crystal, space group, theory, remark, energy of mixing from V2B3 and V2Al3 in the Cmcm structure [meV/atom]
AlV4B5, "Amm2, no. 38", TM, doubtful: it includes the strain energy of another functional's geometry, 94.13